First-principles data

1. face-centered cubic Au: PBEsol+SOC near-Fermi-level density of states (DOS, window half-width ≈ 0.2 eV) 0.298 states/eV per atom, average v_F 12.90 10⁵ m/s